{"formula": "Pd2Si", "sg": "P-62m, No. 189", "case": "Fe2P structure, under uniaxial tensile stress along [2-1-10]", "xc": "DFT (PBEsol)", "remark": "the same calculation in r2SCAN missed its lab check", "theoretical tensile strength, taken at the first true-stress peak [GPa]": 6.94}
{"formula": "hydroxylated monoclinic ZrO2 (-111) facet with 4.5 μ-OH groups per nm²", "case": "C atom (bonded to 3 H and Ga; C-Ga 2.00 Å; one of 2 alike) of intact adsorbed GaMe3, surface coverage 0.75 nm⁻²", "xc": "HSE06 ΔSCF on r2SCAN+rVV10 geometries", "remark": "not checked against measurements; a bond of the surface opens", "shift in carbon 1s binding energy from that of carbon bonded to 3 H and Ga in trimethylgallium vapour [eV]": -1.73}
{"formula": "low-density amorphous structure of InGaZnO4 at 4.75 grams per cubic centimetre", "case": "O atom (bonded to 1 In, 1 Ga and 2 Zn; 3.11 Å from the defect) at an O vacancy (charge +2; the missing O was bonded to 1 In, 1 Ga and 2 Zn; nearest metals Zn at 1.9 Å, Ga at 2.2 Å, In at 2.6 Å, Zn at 2.7 Å and Zn at 3.0 Å)", "xc": "DFT (r2SCAN)", "remark": "not checked against measurements; a learned potential made the glass; includes a lasting rearrangement of the glass; without the cell's charged background, about 0.2 eV higher per unit of positive charge; with the core hole its sign may differ", "initial-state O 1s core-level binding energy shift relative to the O average in the defect-free film [eV]": -0.02, "change in the atom's initial-state O 1s binding energy on introducing the defect [eV]": -0.35}
{"formula": "Ge", "case": "defect pair of boron at a substitutional site and bismuth at a substitutional site, most favourable atomic arrangement for each defect charge", "xc": "DFT (r2SCAN)", "lowest eigenvalue of the elastic dipole tensor in charge state 0 (positive for lattice expansion) [eV]": -3.1, "middle principal value of the elastic dipole tensor P_ij at q = 0 (positive = expands the crystal) [eV]": -3.1, "P_1 in the 0 charge state (elastic dipole principal values ordered P_1 ≥ P_2 ≥ P_3, positive for dilatation of the crystal) [eV]": -1.0}
{"formula": "Ga vacancy near the HfO2/GaN(0001) interface", "case": "0.9 Å into GaN from interface 1, Ga-polarity (0001) face of GaN touching HfO2, 3 bonds to N and 1 to O", "xc": "hybrid DFT (HSE06)", "remark": "one site in one model; this method missed its lab check", "trap energy E_T − E_v in GaN band-edge reference, vertical transition -2 → -3 [eV]": 2.85, "Franck-Condon shift in the final state of the -2 → -3 charge transition [eV]": 0.78, "trap energy E_T − E_v in GaN band-edge reference, vertical transition -3 → -2 [eV]": 1.41, "Franck-Condon shift in the final state of the -3 → -2 charge transition [eV]": 0.65, "mass-weighted structural difference between the equilibrium geometries in charge states -2 and -3 [amu^½ Å]": 2.5}
{"formula": "amorphous In-Zn oxide (In:Zn = 1:3)", "case": "O atom (neighbours Zn at 1.98 Å (which has 4 O), Zn at 2.05 Å (4 O), In at 2.09 Å (4 O), In at 2.25 Å (6 O); 1.72 Å from the defect) at an O vacancy holding one H (charge 0; as H on metal; the missing O was bonded to 2 In and 2 Zn; nearest metals In at 2.0 Å, Zn at 2.1 Å, Zn at 2.3 Å, In at 2.6 Å and Zn at 2.7 Å)", "xc": "DFT (r2SCAN)", "remark": "a learned potential made the glass; it may ionize in a larger cell; this form is never the stable one in HSE06", "atomic s spin population ρ_s in the PAW sphere [electrons]": 0.007, "p component of the local spin magnetization in the PAW sphere [electrons]": 0.050}
{"formula": "NTi", "sg": "Fm-3m, No. 225", "case": "decohesion at a (100) layer of silicon atoms substituting for nitrogen, Si sheet, 2.79 per nm² or 1 per 4 primitive cells of the plane, charge-balanced cell, cut between atomic planes 2.12 Å apart, Ti and N outermost on either side, post-cleavage relaxed surface with Si", "xc": "DFT (r2SCAN)", "electron work function (of the face with Si) [eV]": 4.28}
{"formula": "H-terminated diamond(100)-(2×1), one H per dimer atom", "case": "etch step (*C)2(*CH)CH + H2O(g) → (*C)2CH(OH) + *CH2 (H2O breaking the C-C dimer bond), 1.01 nm² slab model", "xc": "r2SCAN+rVV10", "remark": "the saddle may be that of another motion", "vibrational zero-point correction to ΔE‡ with respect to the pre-reaction adsorption complex [eV]": -0.11, "ΔZPE (separated reactants → TS) [eV]": -0.09}
{"formula": "hydroxylated wurtzite ZnO(10-10) slab with surface densities of 3.0 terminal OH, 3.0 bridging OH and 3.0 H2O per nm²", "case": "surface O atom (bonded to 2 H; accepting an H bond from O, donating an H bond to O, donating an H bond to S; 0.7 Å above the adsorbate-free surface's top heavy atom) beside reacted EtSH (split into C2H5S (on Zn) and H2O (with OH from the slab, with no bond to the surface)), surface coverage 0.75 nm⁻²", "xc": "PBEsol ΔSCF on r2SCAN+rVV10 geometries", "remark": "its lab check passed, but had no case like this; other products may be lower", "O 1s BE (vs. E_vac of the adsorbate-free surface, one-point calibration to experiment) [eV]": 536.75, "O 1s core-level shift with respect to the substrate line [eV]": 1.70}
{"formula": "non-crystalline In-Zn oxide of metal composition In:Zn = 2:1", "case": "nearest metal to an H on metal at an O vacancy holding one H (charge +1)", "xc": "LAK ΔSCF on r2SCAN geometries", "remark": "not checked against measurements; a learned potential made the glass; without the cell's charged background, about 0.2 eV higher per unit of positive charge; some sites aren't minima in HSE06; some sites include a lasting rearrangement of the glass", "In 3d BE shift vs. the defect-free film's In mean (average of 17 In sites) [eV]": 0.06, "lowest In 3d chemical shift from the mean indium binding energy in the defect-free film (17 sites where the atom is indium) [eV]": -0.42, "In 3d core-level shift (CLS) from the mean In 3d BE of the defect-free film, maximum across the 17 sites that are In [eV]": 0.52, "In 3d core-level binding energy shift relative to the In average in the defect-free film, averaged over the 12 sites bonded to 4 O and 1 H [eV]": 0.15, "In 3d core-level binding energy shift relative to the In average in the defect-free film, averaged over the 5 sites bonded to 5 O and 1 H [eV]": -0.13}
{"formula": "the reaction CH3CH2I* → CH3CHI* + H* on Mo(110) precovered with 4.5 N(CH3)2 per nm²", "case": "1.12 nm² cell", "xc": "rev-vdW-DF2", "remark": "this method missed its lab check on clean surfaces' barriers; the layer rearranges into a higher form than its reference, and a lower one may exist; the clean surface's value is doubtful; a reactant or product has no intact minimum; further bonds break past the saddle", "transition-state energy relative to that on the clean surface, both referenced to the gas phase [eV]": 2.34}
{"formula": "a single Sn adatom on Ir(111)", "case": "unreacted with the surface", "xc": "DFT (PBEsol)", "remark": "the same calculation in r2SCAN+rVV10 missed its lab check; the program warned about an electronic state", "E_b = E_slab + E_atom − E_slab+atom [eV]": 4.97}
{"formula": "thermal ALD of Ru on Ru(10-11) using (ethylbenzene)(1,3-cyclohexadiene)Ru(0) followed by O2", "case": "doses: 10 Pa for 2 s then 100 Pa for 10 s, with 5 s purges, PhEt: ethylbenzene, chd: 1,3-cyclohexadiene", "xc": "a mean-field microkinetic model on RPBE//rev-vdW-DF2 (worse than guessing on published processes)", "remark": "this model missed its lab check; the model has no sink for the precursor's carbon, so any that stays limits growth; saturation is unsure, as dense layers rebuild the surface; etching; that may be false, as this functional puts deposition too far uphill; etching may be this functional's error", "net growth per cycle (GPC) of Ru at 400 °C [atoms/nm²]": -0.58}
{"formula": "gaseous IrCp(CO)(NH3)", "case": "name: ammine(carbonyl)(cyclopentadienyl)iridium", "xc": "G0W0@ωB97X-D3(BJ)//ωB97X-D3(BJ)", "remark": "not checked against measurements", "ionisation energy of occupied level 13, counted from the highest, degenerate levels grouped [eV]": 15.0, "ionisation energy of occupied level 14, counted from the highest, degenerate levels grouped [eV]": 17.5, "ionisation energy of occupied level 15, counted from the highest, degenerate levels grouped [eV]": 17.6, "ionisation energy of occupied level 16, counted from the highest, degenerate levels grouped [eV]": 17.9, "ionisation energy of occupied level 17, counted from the highest, degenerate levels grouped [eV]": 17.9, "ionisation energy of occupied level 18, counted from the highest, degenerate levels grouped [eV]": 18.1}
{"formula": "γ-InSe:P (R3m) with 6.25% of Se replaced by P (1.1 × 10^21 cm^-3)", "case": "bulk layered material, dopants in the neutral charge state, periodically repeated, on the site beside 3 In below the midplane of its layer (along z), pristine-host r2SCAN+rVV10 cell, 3m point symmetry, without SOC", "xc": "r2SCAN on r2SCAN+rVV10 geometries", "remark": "not checked against measurements; another form is close in energy, and other methods may prefer it", "band-unfolding weight on the Fermi surface [%]": 62, "P-derived fraction of the band at the Fermi level E_F [%]": 21, "fraction of the band on the replaced host atom prior to doping, at the Fermi surface [%]": 4.4}
{"formula": "amorphous In-Ga-Zn oxide (In:Ga:Zn = 2:1:2)", "case": "H atom (neighbours Zn at 1.69 Å (which has 2 O), In at 1.84 Å (4 O); nearest O at 2.78 and 2.79 Å) at an O vacancy holding one H (charge 0; as H on metal; the missing O was bonded to 2 In and 1 Zn; nearest metals Zn at 1.8 Å, In at 2.2 Å, In at 2.3 Å, Zn at 2.9 Å and Ga at 3.5 Å)", "xc": "HSE06 on r2SCAN geometries", "remark": "not checked against measurements; a learned potential made the glass; it may ionize in a larger cell; this form is never the stable one in HSE06", "¹H isotropic hyperfine parameter a [MHz]": 28.4, "¹H hyperfine interaction along the principal axis of weakest coupling [MHz]": 21.4, "A_mid(¹H) (hyperfine principal value of intermediate magnitude) [MHz]": 21.6, "principal hyperfine parameter A_ii of ¹H (largest in magnitude) [MHz]": 42.2}
{"formula": "Cd adatom on free-standing single-layer hexagonal BN with a four-atom vacancy (one N plus its three nearest neighbours) and 6 O-substituted rim atoms", "xc": "rev-vdW-DF2 on r2SCAN+rVV10 geometries", "remark": "the same calculation in r2SCAN+rVV10 missed its lab check", "binding strength at the deepest site, measured from the isolated atom (positive if bound) [eV]": 0.15, "ΔE_TS for atom permeation, referenced to the gas-phase atom [eV]": 1.75, "ΔE at the most stable site, relative to an adatom on the defect-free sheet [eV]": -0.01, "relative energy of the pass-through transition state (zero: adatom on pristine sheet) [eV]": 1.88}
{"formula": "clean GaN(10-10) surface", "case": "surface Ga atom (bonded to 3 N, and to C of the adsorbate; 0.1 Å above the adsorbate-free surface's top heavy atom) beside intact adsorbed AlEt3, surface coverage 1.01 nm⁻²", "xc": "PBEsol ΔSCF on r2SCAN+rVV10 geometries", "remark": "its lab check passed, but had no case like this; at best metastable, as a reacted form is lower", "Ga 2p3/2 core-level shift with respect to the substrate line [eV]": 0.14}
{"formula": "SiO2/4H-SiC(1-100) stack", "case": "O atom (bonded to 1 C at 1.45 Å and 1 Si at 1.63 Å with an angle of 118°; 2.6 Å from the defect's centre; 1.0 Å into the amorphous SiO2 from the interface) at a Si dangling bond (backed by three C) (charge -1; 0.2 Å into the 4H-SiC from the interface) in a stack", "xc": "HSE06 ΔSCF", "remark": "atoms' shifts narrowly missed their lab check; one small model of the interface", "O 1s binding energy shift with respect to the same atom without the defect [eV]": -1.17}
{"formula": "Ga-doped MgZnO2 (Pmc2₁), 6.25% Ga_Mg, 1.3×10²¹ cm⁻³", "case": "ordered alloy, periodically repeated neutral dopants, lattice constants fixed at the undoped r2SCAN values, no SOC", "xc": "HSE06 on r2SCAN geometries", "remark": "not checked against measurements", "height of the Fermi level above the conduction band bottom in the undoped crystal with the same free-electron density and a uniform neutralising background [eV]": 1.144}
{"formula": "amorphous Si28B6P4O75 (BPSG, 3 B : 2 P : 14 Si)", "case": "reaction B-O + H2S → B-SH + H-O of one molecule with one B-O bond, average of 3 typical bonds", "xc": "PBE0-D3(BJ) on r2SCAN+rVV10 geometries", "remark": "barely checked against measurements; the glass is a bond-switching model; probably about 0.2 eV too low, to judge by coupled cluster on molecules; at some sites the attacked bond doesn't fully break", "barrier height ΔE‡ relative to the infinitely separated molecule and glass [eV]": 1.86, "activation energy relative to the molecule's lowest-energy state next to the bond [eV]": 1.94}
{"formula": "vapor-phase conversion of B(CH3)3 and NH2 into B(CH2)(CH3)2 and NH3 by an abstraction mechanism", "xc": "PBE0-D3(BJ)//ωB97X-D3(BJ)", "remark": "the same calculation in ωB97M-V missed its lab check on activation energies", "H(TS) − H(separated reactants) at 298 K on the doublet (S = 1/2) surface [kJ mol⁻¹]": 8.5}
{"formula": "monoclinic HfO2", "case": "defect pair of nitrogen on the oxygen site and the copper interstitial, charge 0, on the O site with 4 Hf at 2.14 to 2.25 Å, atom: Hf with 6 O at 2.08 to 2.33 Å, 1 N at 2.17 Å and 1 Cu at 2.56 Å, 2.2 Å from the defect", "xc": "HSE06 ΔSCF on r2SCAN geometries", "remark": "such values missed their lab check, which had only other elements; the frozen core may make Hf's shifts 10 to 20% too large", "Hf 4f core-electron binding energy shift (ΔCEBE) relative to the pristine lattice [eV]": -0.50}
{"formula": "1 Al_Mg + 1 N_O in 16-formula-unit rock-salt MgO", "case": "lowest-energy config. found, stress = 0, SG I4mm, pseudocubic a ≤ b ≤ c", "xc": "DFT (PBEsol)", "remark": "the same calculation in r2SCAN+rVV10 missed its lab check", "frequency of the soft mode polarized along a [cm-1]": 215, "soft TO mode frequency for E ∥ b [cm-1]": 275, "soft-mode frequency along the c axis [cm-1]": 275, "soft-mode fraction of the ionic dielectric tensor component ε_ion,aa": 0.19, "b-axis soft-mode contribution normalized to the b-axis ionic dielectric constant": 0.12, "soft-mode dielectric strength normalised to the sum over all polar phonons (E ∥ c)": 0.12}
{"formula": "non-crystalline In-Ga oxide of metal composition In:Ga = 2:1", "case": "H on metal at an O vacancy holding two H (charge 0)", "xc": "DFT (r2SCAN)", "remark": "such values missed their lab check, which had only other elements; a learned potential made the glass; some sites aren't minima in HSE06; some sites include a lasting rearrangement of the glass", "mean magnitude of the ²H quadrupolar coupling constant C_Q over 16 sites [MHz]": 0.059, "unsigned quadrupolar coupling C_Q of the ²H nucleus, lowest value among 16 sites [MHz]": 0.030, "²H C_Q magnitude (max. of 16 sites) [MHz]": 0.089, "1σ variation over 16 sites in the unsigned ²H NMR quadrupolar coupling C_Q [MHz]": 0.019, "site-averaged ²H quadrupolar coupling magnitude abs(C_Q) over 5 sites bonded to 2 In [MHz]": 0.042, "²H NQCC magnitude abs(C_Q), averaged over the 8 sites where it is bonded to 1 In and 1 Ga [MHz]": 0.070}
{"formula": "4H-CSi", "sg": "P63mc, No. 186", "case": "defect pair of sulfur on the carbon site and the carbon vacancy, at the h site of C and the k site of C, spin moment 0 μB in charge state +2 and 1 μB in charge state +1", "xc": "HISS", "generalised configuration coordinate offset ΔQ between the +2 and +1 charge states [amu^½ Å]": 3.06, "max. atomic displacement, +2/+1 [angstrom]": 0.43}
{"formula": "a-Al2O3/a-InGaZnO4 stack", "case": "O atom (bonded to 2 Al at 1.69 to 1.82 Å and 1 Ga at 1.84 Å; 3.2 Å from the defect's centre; 0.1 Å into the amorphous Al2O3 from the interface) at an O vacancy with added F (charge +1; 0.7 Å into the amorphous Al2O3 from the interface) in a stack", "xc": "hybrid DFT (HSE06)", "remark": "one small model of the interface; includes a wider rearrangement of the stack", "ground-state intrinsic atomic orbital (IAO) charge on the oxygen atom [e]": -0.85}
{"formula": "single Nb_Si substitution 5.1 Å below the Si-terminated (021) surface of C49-TiSi2", "case": "setting with a < c < b", "xc": "rev-vdW-DF2", "remark": "the real surface would probably be partly covered by its own adatoms", "height of the niobium atom over the uppermost atoms of the pristine surface [angstrom]": -4.93, "displacement Δr of Nb from its nominal lattice site [angstrom]": 0.17, "closest niobium–silicon contact distance [angstrom]": 2.59, "closest niobium–titanium contact distance [angstrom]": 2.68, "net Bader charge of Nb [e]": 0.47, "largest host-lattice atomic displacement u_max [angstrom]": 0.20}
{"formula": "alpha-Al2O3", "case": "defect pair of carbon on the aluminum site and carbon on the oxygen site, most favourable atomic arrangement for each defect charge", "xc": "hybrid DFT (HSE06)", "remark": "not checked against measurements", "V_rel (q = -1, E_F = VBM) [Å^3]": 3.3, "relaxation volume of the defect with charge -1, electron chemical potential at the CBM [Å^3]": -4.9, "change in formation energy per unit tensile biaxial strain in the (001) plane for charge state -1 with the Fermi level at the valence band maximum [meV/%]": -44, "dE_f/dε for uniaxial stress ∥ [100] (ε > 0 in tension, q = -1, E_F = E_VBM, min. over orientations) [meV/%]": -26, "maximum strain derivative of the defect formation energy over orientations, uniaxial tension along [100], charge state -1, Fermi level at the VBM [meV/%]": -10}
{"formula": "rock salt ZnO with Y on 4.17% of the cation sites and compensating vacancies on 2.08% of the cation sites", "case": "stress-free, one quasi-random Zn45Y2O48 cell", "xc": "DFT (LDA)", "remark": "the same calculation in HSE06 missed its lab check", "computed bandgap energy (counting any defect levels) [eV]": 1.17}
{"formula": "amorphous Si3N4 with NH2 and NH surface densities of 4.3 and 4.3 nm⁻²", "case": "etch step (*N)3Si(NH2) + HF(g) + HF(g) → (*N)3SiF + HF(g) + NH3(g) (HF replacing NH2, with a second HF as the proton's relay), initial d(Si-N) = 1.72, 1.75, 1.77, 1.77 Å at the reacting Si, 1.72 Å bond broken, cell area 1.16 nm²", "xc": "HSE06-D3(BJ)//r2SCAN+rVV10", "remark": "not checked against measurements; a proton is already shared or passed in the adsorbed state; one patch of a glass that a learned potential made; one site of one small amorphous model; the surface is metastable, as it has a lower form", "ΔE_ads of the co-adsorbed reactant pair (negative if favorable) [eV]": -1.78}
{"formula": "reaction Sc(MeCp)3* → Sc(cyclo[C(CH2)CHCHCHCH])(MeCp)2* + H* on Al/Sc-terminated Al3Sc(111) precovered with 2.5 CH3CH(CH2)CH3 per nm²", "case": "lateral cell area: 2.03 nm²", "xc": "rev-vdW-DF2", "remark": "the surface itself rearranges; the layer rearranges into a higher form than its reference, and a lower one may exist", "transition-state C–H bond length for the bond being broken [angstrom]": 1.73, "TS imaginary mode frequency with a frozen slab (absolute value) [cm-1]": 1036, "net QTAIM charge on the adsorbate in the transition state [e]": -1.02, "ZPE correction to E_a,fwd [eV]": -0.22}